At the RPBE//rev-vdW-DF2 level, HCOOH(ads) → HCO(ads) + OH(ads) on Ru(10-15) at a 1,3-cyclohexadiene precoverage of 1.2 nm⁻² (1.69 nm² cell, chd: 1,3-cyclohexadiene) (remark: the clean surface's cell may differ in width) shows an ETS(covered) − ETS(clean), both relative to the gas phase of 0.18 eV.